When MnMo$_{2}$W [Imm2] is calculated with HSE06, the DOS within ~0.4 eV of E$_{F}$ is 0.634 states/eV per atom.